Compound	System	Method	Remark	Result
the gas-phase reaction Si(CH3)3(OCH3) + cyclo[OSiH2OSiH2OSiH2OSiH2] → Si(CH3)3(OSiH2OSiH2OSiH2OSiH2OCH3)	second reactant: a molecular model of a siloxane ring of four Si; surface modeled: silica	PW6B95-D3(BJ)//ωB97X-D3(BJ)	not checked against measurements	298 K reaction enthalpy -32.1 kJ/mol
gas-phase reaction SiCl2 → SiCl + Cl	-	rev-vdW-DF2//PBE0-D3(BJ)	-	ΔH_298K of reaction 435.2 kJ/mol
the gas-phase ligand exchange ZrCl4 + SiH2Cl2 → ZrHCl3 + SiHCl3	-	r2SCAN-D4//ωB97X-D3(BJ)	not checked against measurements	298 K reaction enthalpy 110.5 kJ/mol
gas-phase reaction Al(acac)3 + H2O → Al(OH)(acac)2 + Hacac	acac: acetylacetonato	PBE0-D3(BJ)	not checked against measurements	ΔH_298K for the reaction 75.7 kJ/mol; ΔrS(298 K, 1 bar) 70 J/(mol K)
gas-phase reaction WO2I2 → WO2I + I	-	ωB97M-V//PBE0-D3(BJ)	not checked against measurements	ΔH_298K of reaction 289.0 kJ/mol
gas-phase reaction Hacac → CH3CCC(CH3)O + H2O	Hacac: acetylacetone (enol)	optB88-vdW//PBE0-D3(BJ)	not checked against measurements	ΔH_298K of reaction 192.4 kJ/mol
gas-phase reaction Ru(MeCp)2 → Ru(cyclo[C(CH2)CHCHCHCH])(MeCp) + H	-	optB88-vdW//PBE0-D3(BJ)	not checked against measurements	ΔH_298K of reaction 367.8 kJ/mol
gas-phase reaction SiCl3OCH(CH2N(CH3)2)(CH3) → SiCl3OC(CH2)(CH3) + HN(CH3)2	-	optB88-vdW//PBE0-D3(BJ)	not checked against measurements	ΔH_298K of reaction 75.8 kJ/mol
gas-phase reaction NiCl2 → NiCl + Cl	-	rev-vdW-DF2//PBE0-D3(BJ)	-	ΔH_298K of reaction 378.8 kJ/mol
the gas-phase reaction Ru(C2H5)Cp(CO)2 → RuCp(CO)2 + C2H5	-	optB88-vdW//PBE0-D3(BJ)	not checked against measurements	ΔH_298K of reaction 220.3 kJ/mol
gas-phase reaction MoOCl4 + Si(OOH)(OSiH3)3 → Mo(OOSi(OSiH3)3)(OH)Cl4	second reactant: a molecular model of a hydroperoxide; surface modeled: silica	r2SCAN-D4//ωB97X-D3(BJ)	not checked against measurements	298 K reaction enthalpy -6.6 kJ/mol
the gas-phase reaction Pt(acac)2 → Pt(acac)(CH3) + CH3C(O)CHCO	acac: acetylacetonate	PBE0-D3(BJ)	not checked against measurements	ΔH_298K of reaction 311.7 kJ/mol; entropy change of the reaction at 298 K and 1 bar 241 J/(mol K)